Computed values

[r²SCAN+rVV10] In1 Te4 Tl5 in P1̄: calculated energy gap = 0.56 eV
[PBE against the same mixture] Bi1 Ga1 O3 in Cm, compare: mixture: PBE decomposition energy E_d (compound minus competing-phase mixture) = 26 meV/atom